DFT (r2SCAN) predicts that Pt2Cu3Al5 (No. 123) has a lattice constant a of 3.090 Å, a lattice constant c of 14.22 Å, a density of 8.749 g/cm³, a mean distance to the nearest neighbour of 2.595 Å, a shortest distance from Al to its first shell of neighbours of 2.576 Å and a longest distance from Al to its first shell of neighbours of 3.090 Å.

DFT (PBEsol) predicts that Pd2CdIn5 (No. 38) (pressure: 3 GPa) has a density of states within about 0.2 eV of the Fermi level of 0.296 states/eV per atom.